Calculated properties

* non-crystalline Al2O3 carrying 7.2 OH per nm² of surface, F atom (in a molecule with no bond to the surface; bonded to C; F-C 1.31 Å; one of 4 alike) of intact adsorbed hexafluorobutadiene, coverage 0.90 × 10¹⁴ cm⁻²: r2SCAN on r2SCAN+rVV10 geometries (remark: one small patch, and a learned potential made the glass; the surface is metastable, as it has a lower form) Bader charge on F in the ground state -0.68 e, Bader charge of F with the core hole (hole charge included) 0.04 e, adsorbate Bader electron gain in the core-hole state (overstates charge transfer) 0.07, CLS_max − CLS_min for F 1s over like atoms (initial state) 0.14 eV
* bixbyite In2O3 [Ia-3], complex of a Zn substitutional on In and a Hf substitutional on In, charge 0, on the In site with 6 O at 2.13 to 2.23 Å and the In site with 6 O at 2.18 Å, atom: O with 1 Hf at 2.12 Å, 2 In at 2.13 to 2.19 Å and 1 Zn at 2.24 Å, 2.1 Å from the defect: HSE06 ΔSCF on r2SCAN geometries (remark: such values missed their lab check) binding-energy shift of the O 1s photoemission peak from its position in the defect-free material -0.10 eV
* the reaction Al(CH3)I* → Al(CH3)* + I* on Al/Cu-terminated η2-CuAl(001) (axes b < c < a): harmonic transition-state theory on optB88-vdW//rev-vdW-DF2 (remark: the same calculation in rev-vdW-DF2 missed its lab check on barriers; the saddle has no imaginary mode on a rigid slab) log10 of the rate constant of the forward reaction in s⁻¹ at 200 °C 10.0, log10 of the rate constant of the forward reaction in s⁻¹ at 300 °C 10.4, log10 of the rate constant of the forward reaction in s⁻¹ at 400 °C 10.7, log10 of the backward rate constant in site⁻¹ s⁻¹ at 300 °C and unit coverages 9.2
* gaseous IrCp(CO)(thf), name: carbonyl(cyclopentadienyl)(tetrahydrofuran)iridium: ωB97M-V//ωB97X-D3(BJ) E(cation//cation) − E(cation//neutral) -0.34 eV
* Si, complex of C in an interstitial position and substitutional Sb, μ_tot(q = 0) = 1 μB, μ_tot(q = -1) = 0 μB: HISS (remark: this method missed its lab check) transition level ε(-/0) measured from the VBM 1.37 eV, transition level ε(-/0) measured down from the CBM 0.05 eV
* Co solute at the Σ19(331)[1-10] STGB in fcc Cu, on Cu sites, solute coverage 0.9 atoms/nm²: LDA + Landauer transport (remark: the same calculation in r2SCAN missed its lab check on pure metals' clean boundaries; the solute hardly binds there; the solute's site lies off the boundary plane; what a magnetic solute adds depends strongly on the functional; may not be converged) added area-specific resistance vs. the undoped boundary 0.069 fΩ m², resistance-area product 0.315 fΩ m², mean electron reflectance 26.8 %, ballistic Landauer conductance per unit area 0.8486 ×10¹⁵ S/m²
* β-Si3N4(0001) functionalized with NH2 at 6.0/nm² and NH at 6.0/nm², band of the antisymmetric N-H stretch of weakly hydrogen-bonded NH2 bonded to Si (one mode per cell) at the reacting site after the step Ru(chd)(CO)3 → Ru(chd)(CO)2* + CO (chd = 1,3-cyclohexadiene), 1.5 nm² surface cell: rev-vdW-DF2 (remark: such values missed their lab check in r2SCAN+rVV10; the product may have lower forms) wave number (harmonic) 3513 1/cm
* TaP [I4_1md], freestanding (001) thin film (t = 0.57 nm), thickness: 4 atomic layers, termination: asymmetric (Ta on top), adsorbate: Cl (ordered, top side only), coverage: 9 atoms/nm²: PBEsol on rescaled r2SCAN geometries (remark: this method missed its lab check on elements' work functions) average work function of the top and bottom surfaces 5.15 eV
* SiO2(101) (α-cristobalite, 4.9 single silanols/nm²), band of the rock of CH3 bonded to C (mixed with the rock of CH2 bonded to C and N; N-C stretch of CH2 bonded to C and N; the highest in wavenumber of 7 such; one mode per cell) at the reacting site after the step O-H* + Hf(NEt2)4 → O-Hf(NEt2)3* + HNEt2, 1.6 nm² surface cell: PBEsol (remark: such values missed their lab check in r2SCAN+rVV10; the product may have lower forms) wave number (harmonic) 1180 1/cm
* amorphous GaZnO_x (Ga/Zn = 2/1), O atom (of a hydroxyl; neighbours Ga at 1.90 Å (which has 3 O), Zn at 1.95 Å (4 O); H at 0.988 Å; 0.99 Å from the defect) at interstitial H (charge -1; as a hydroxyl; nearest metals Ga at 2.3 Å, Zn at 2.5 Å, Ga at 2.7 Å, Zn at 2.8 Å and Ga at 2.9 Å): r2SCAN (remark: not checked against measurements; a learned potential made the glass; metals trap two of the electrons; without the cell's charged background, about 0.2 eV higher per unit of positive charge; with the core hole its sign may differ) initial-state chemical shift of the O 1s binding energy from its mean in the defect-free film 0.05 eV, initial-state O 1s core-level binding energy shift relative to the same atom in the defect-free structure 0.62 eV
* amorphous oxide with a metal composition of In:Ga:Zn = 3:2:1, O atom (bonded to 2 In and 2 Ga; to 1 In and 2 Ga without the defect; 2.71 Å from the defect) at interstitial H (charge -1; as H on metal; nearest metals In at 1.8 Å, In at 1.9 Å, Ga at 2.9 Å, Ga at 3.0 Å and Ga at 3.1 Å): HSE06 on r2SCAN geometries (remark: such values missed their lab check; a learned potential made the glass; usually not the lowest form at this charge; includes a lasting rearrangement of the glass) oxygen-17 quadrupolar coupling C_Q 2.29 MHz
* HfF4(100) plus one HfF4 unit, ligand transfer F* + Hacac → acac* + HF, which hands acac to the added Hf atom (originally bonded to 6 F), 1.52 nm² supercell: r2SCAN+rVV10 zero-point energy correction to the activation barrier, relative to the adsorbed state -0.02 eV, ΔZPE‡ (separated reactants → TS) 0.02 eV, change in zero-point energy on adsorption, before reaction 0.04 eV, ZPVE correction to ΔE_rxn (separated products relative to separated reactants) -0.09 eV